First-principles data

α-cristobalite SiO2(101) with a single-silanol density of 4.9 × 10^14 cm⁻², etch step (*O)3SiH + H2O(g) → (*O)2SiH(OH) + *OH (H2O breaking the Si-O back bond), 1.63 nm² surface cell | r²SCAN+rVV10 | r(Si-O) at the TS, bond formed 1.84 Å | r(O-H) at the TS, bond formed 1.11 Å | O-H separation at the saddle point (bond broken in the reaction) 1.33 Å | Si-O separation at the saddle point (bond broken in the reaction) 1.86 Å | lower bound on the imaginary frequency of the transition state 683 cm⁻¹